Computed values

| Crystal | Method | Remark | Energy change on adsorbing an isolated atom on the surface (negative if bound) [eV] |
|---|---|---|---|
| isolated Co adatom on Cu(111) whose top layer contains Cr at a fraction of 1/4 | DFT (PBEsol) | the same calculation in r2SCAN+rVV10 missed its lab check on metal adatoms; the program warned about an electronic state; functionals disagree on its spin; the added element's arrangement is assumed | -3.726 |